## gas-phase ligand-exchange reaction MoOF4 + SiH2Cl2 → MoH(O)F3 + SiHCl2F
ωB97X-D3(BJ) results
Si-F distance (new bond in the second product): 1.59 Å
Si-F Mayer bond order (new bond in the second product): 1.15
Hirshfeld charge on the Si in the second product: 0.43 e

## hydroxylated anatase TiO2(001) (4.7 terminal OH per nm²) with adsorbed AsH3, intact molecule, surface coverage 0.78 nm^-2
rev-vdW-DF2//r²SCAN+rVV10 results
remark: not checked against measurements; the real surface's reconstruction is left out
adsorption energy (negative if bound): -0.30 eV

## formation of the loosely bound complex CHF2CHF⁻ and a free F atom by DEA to CHF2CHF2 in the gas phase, parent molecule: 1,1,2,2-tetrafluoroethane
CCSD(T)//ωB97X-D3(BJ) results
remark: not checked against measurements
thermochemical threshold energy at 0 K: 3.17 eV

## clean TiN(100) surface, reaction [C2H3O2]* + Ru(tmm)(CO)3 → [C2H3O2]Ru(tmm)(CO)2* + CO (Ru(tmm)(CO)3 = tricarbonyl(trimethylenemethane)ruthenium) at a full inhibitor layer of acetic acid (bound by AcOH → C2H3O2* + ½ H2; 5.6 per nm²), less one molecule per cell,, in-plane cell area 1.78 nm², pressure of the gas 10 Pa
transition-state theory on optB88-vdW//r²SCAN+rVV10 results
remark: not checked against measurements; an upper limit; from a constrained structure, not a true saddle; other bonds change too; the true top may be higher; with estimated vibrations
Arrhenius activation energy of the reaction from the adsorbed state (250 °C): 2.09 eV
log10 of the rate constant of the reaction from the adsorbed state in s⁻¹ (250 °C): -7.0
log10 of the reaction probability per collision (250 °C): -13.6

## tetragonal Al3Nb [I4/mmm], stoichiometric compound, Al3Ti-type (D0_22) structure
r²SCAN + transition-state theory with r²SCAN vibrations results
remark: this method missed its lab check on diffusion in compounds; leaves out a mechanism that could be faster; a lower path may exist
Arrhenius activation energy at 300 °C of the net-transport (not tracer) diffusivity of Al (in the basal plane): 3.13 eV
log10 of the net-transport (not tracer) diffusivity of Al in cm²/s at 100 °C (in the basal plane): -43.3
log10 of the net-transport (not tracer) diffusivity of Al in cm²/s at 300 °C (in the basal plane): -28.5
log10 of the net-transport (not tracer) diffusivity of Al in cm²/s at 400 °C (in the basal plane): -24.4
prefactor of the net-transport (not tracer) diffusivity of Al (in the basal plane): 0.09 cm²/s
activation volume of the net-transport (not tracer) diffusivity of Al (in the basal plane): 1.01 atomic volumes

## low-density non-crystalline InGaZnO4 (mass density 5.53 g/cm³), O atom (of a hydroxyl; neighbours Ga at 1.88 Å (which has 4 O), In at 2.18 Å (5 O); H at 0.988 Å; 0.99 Å from the defect) at interstitial H (charge +1; as a hydroxyl; nearest metals Ga at 2.3 Å, In at 2.8 Å, In at 2.9 Å, In at 3.2 Å and In at 3.3 Å)
HSE06 ΔSCF on r²SCAN geometries results
remark: a learned potential made the glass; without the cell's charged background, about 0.2 eV higher per unit of positive charge
core-level O 1s binding-energy shift (relative to its element's mean in the defect-free film): 1.37 eV

## Ru(0001) slab with H adatoms in threefold fcc sites at full monolayer coverage, surface Ru atom (bonded to 2 H and 9 Ru; level with the adsorbate-free surface's top heavy atom; one of 2 alike) beside reacted 3-hexyne (turned into C6H11 (with H from the slab, on H and Ru)), adsorbate coverage of 0.99 per nm²
r²SCAN ΔSCF on r²SCAN+rVV10 geometries results
remark: its lab check passed, but had no case like this; other products may be lower
core-level Ru 3d5/2 binding energy (from the Fermi level, calibrated to one measured line): 279.70 eV
core-level Ru 3d5/2 binding-energy shift (relative to the substrate's own line): -0.29 eV
initial-state part of the Ru 3d5/2 shift (relative to the substrate's own line): -0.22 eV
final-state (screening) part of the Ru 3d5/2 shift (relative to the substrate's own line): -0.07 eV

## non-crystalline In–Ga–Zn oxide with [In]:[Ga]:[Zn] = 10:1:1, In atom (with a share of the trapped electrons; neighbours O at 2.12, 2.14, 2.15, 2.21 and 2.25 Å; nearest metal Zn at 3.18 Å; 2.26 Å from the defect) at an O vacancy (charge 0; the missing O was bonded to 4 In; nearest metals In at 1.7 Å, In at 2.3 Å, In at 2.6 Å, In at 2.7 Å and Ga at 3.4 Å)
r²SCAN ΔSCF results
remark: not checked against measurements; a learned potential made the glass; it may ionize in a larger cell
core-level In 3d binding-energy shift (relative to its element's mean in the defect-free film): -0.39 eV